{"formula": "InGaZnO4 (amorphous)", "case": "O atom (of a hydroxyl; neighbours Zn at 2.02 Å (which has 5 O), Zn at 2.08 Å (4 O), In at 2.39 Å (6 O); H at 0.979 Å; 0.98 Å from the defect) at interstitial H (charge +1; as a hydroxyl; nearest metals Zn at 2.4 Å, Zn at 2.5 Å, Zn at 2.5 Å, In at 2.7 Å and Ga at 2.9 Å)", "xc": "r2SCAN ΔSCF", "remark": "a learned potential made the glass; without the cell's charged background, about 0.2 eV higher per unit of positive charge", "O 1s XPS binding energy shift vs. the mean over O atoms in the defect-free film [eV]": 1.15}